Simulation summary

## clean Si(100)-p(2×2) surface with asymmetric dimers, Cl atom (in Cl2Zr; bonded to Zr; one of 2 alike) of reacted ZrCl4 (split into Cl2Zr (on Si) and 2 × Cl (on Si)), 0.85 nm⁻² coverage
HSE06 ΔSCF on r2SCAN+rVV10 geometries results
remark: its lab check passed, but had no case like this; other products may be lower
Cl 2p3/2 XPS binding energy referred to the vacuum level of the surface before adsorption and calibrated to a single measured peak: 203.86 eV

## OH-terminated amorphous HfO$_{2}$ (6.7 OH nm⁻²), Cl atom (bonded to Zr, and to Hf of the surface; Cl-Zr 2.57 Å, Cl-surface Hf 2.62 Å) of intact adsorbed ZrCl4, 0.84 nm⁻² coverage
PBEsol ΔSCF on r2SCAN+rVV10 geometries results
remark: its lab check passed, but had no case like this; one small patch, and a learned potential made the glass; a bond of the surface opens
Cl 2p3/2 XPS binding energy referred to the vacuum level of the surface before adsorption and calibrated to a single measured peak: 203.36 eV

## clean α-Al$_{2}$O$_{3}$(0001), Cl atom (bonded to Mo; one of 2 alike) of intact adsorbed MoOCl4, 0.73 nm⁻² coverage
HSE06 ΔSCF on r2SCAN+rVV10 geometries results
remark: its lab check passed, but had no case like this; partly dissociated, with a bond stretched by over 18%; a bond of the surface opens; less sure, as electrons probably drifted into a level that the hole pulls down; a charge-transfer final state, so the main line may lie higher
Cl 2p3/2 XPS binding energy referred to the vacuum level of the surface before adsorption and calibrated to a single measured peak: 204.39 eV

## non-crystalline SiO$_{2}$ carrying 4.1 Si-CH$_{3}$ terminations per nm² of surface, Cl atom (bonded to Al; one of 3 alike) of intact adsorbed AlCl3, 0.69 nm⁻² coverage
r2SCAN ΔSCF on r2SCAN+rVV10 geometries results
remark: its lab check passed, but had no case like this; one small patch, and a learned potential made the glass
Cl 2p3/2 XPS binding energy referred to the vacuum level of the surface before adsorption and calibrated to a single measured peak: 203.83 eV

## clean (110) surface of molybdenum, Cl atom (bonded to 3 Mo of the surface; one of 2 alike) of reacted TaCl5 (split into Cl3Ta (on Mo) and 2 × Cl (on Mo)), 0.89 nm⁻² coverage
PBEsol ΔSCF on r2SCAN+rVV10 geometries results
remark: its lab check passed, but had no case like this; other products may be lower
BE(Cl 2p3/2) relative to the Fermi edge with single-line experimental calibration: 199.51 eV

## Ru(0001)-p(2×2)-O (θ = 1/4, hcp sites), Cl atom (bonded to 3 Ru of the surface; one of 2 alike) of reacted GaCl3 (split into ClGa (on Ru) and 2 × Cl (on Ru)), 0.99 nm⁻² coverage
PBEsol ΔSCF on r2SCAN+rVV10 geometries results
remark: its lab check passed, but had no case like this; other products may be lower
BE(Cl 2p3/2) relative to the Fermi edge with single-line experimental calibration: 198.76 eV